DFT results

With r2SCAN, we obtain for As3CuGe2 (Cc) a shortest Cu–As distance of 2.34 angstrom and a shortest Ge–As distance of 2.41 angstrom.
With r2SCAN, we obtain for Mn3Na2PuS6 (C2/m) a [101] hole mass of 0.95 mₑ, a b-axis hole effective mass of 7.2 mₑ and an effective mass of holes at an angle of 2° to [10−1] of 7.3 mₑ.
Calculations on BiSr3Zn (C2/m) with r2SCAN+rVV10 yield a shear elastic modulus of 11.7 GPa, a Young modulus of 30.3 GPa, a lateral contraction ratio ν of 0.29, a crystal density of 4.74 g/cc, a bulk modulus under hydrostatic loading of 23.9 GPa and a universal anisotropic index of 0.97.
With HSE06, we obtain for AlCd2NaO4 (I-42m) a calculated E_g of 2.79 eV.
With r2SCAN, we obtain for Mg2Na3O6Sb (C2/m) a stiffness coefficient c44 of 56.8 GPa, a stiffness coefficient c55 of 58.4 GPa, a stiffness coefficient c66 of 91.9 GPa, a stiffness coefficient c15 of 3.5 GPa, a stiffness coefficient c25 of -0.7 GPa and a stiffness coefficient c35 of 1.4 GPa.
With r2SCAN+rVV10, we obtain for Cu2K2Te4U (C2/m) an E_F-referenced center of mass of the occupied U 5f partial DOS of -1.02 eV, a Te 5s orbital occupancy per atom of 1.7, an E_F-referenced center of mass of the occupied Te 5s partial DOS of -11.37 eV, a Te 5p orbital occupancy per atom of 4.7 and an E_F-referenced center of mass of the occupied Te 5p partial DOS of -2.97 eV.
With r2SCAN, we obtain for Al7Sr3Zn2 (R-3m) a ρ × λ (worst axis) of 27.6 ×10⁻¹⁶ Ω m².
Calculations on MgNiO7P2 (P21/c) with r2SCAN+U yield an electron DOS effective mass of 30 mₑ, a conduction band effective density of states N_c at 300 K of 4.2e+21 cm⁻³, an E(next same-spin CB) − E(lowest CB) of 0.00 eV, an effective hole mass of 10 mₑ, a m_dh* of 7.0 mₑ and an effective DOS N_v (T = 300 K) of 4.7e+20 cm⁻³.